Computed values

Crystal; Space group; Case; Functional; Result
tetragonal ordered CaZn2In0.5Ga1.5; P-4m2; neutral v_Zn (site 1 of 3), supercell of 30 atoms; r²SCAN+rVV10; density of states within about 0.4 eV of the Fermi level 0.348 states/eV per atom
tetragonal Ti3Fe2Al(101) surface; P4/mmm; 11.1 Å slab; MS0; density of states within about 0.2 eV of the Fermi level 0.445 states/eV per atom
orthorhombic Ga2Al5P7; Imm2; neutral Al_i, supercell of 28 atoms; DFT-PBEsol; largest shift of a host atom 0.136 Å
Cd6Se5Te; Pmm2; neutral Te interstitial, 24-atom cell; DFT-r2SCAN; largest shift of a host atom 1.266 Å
Ti4Nb4Mo4Co3Cu; P-43m; -; DFT-HSE06; theoretical band gap 0.0 eV
tetragonal K2NaNbSe4; I-42m; -; MS2; mean electron effective mass 0.88 electron masses
cubic Sc2ZnGa; Fm-3m; -; DFT-PBEsol; volume 18 Å³ per atom
Al8P5Sb3; Amm2; neutral P interstitial, 32-atom cell, from the pure elements; PET-OMat-S (machine-learned potential); formation energy 2.0 eV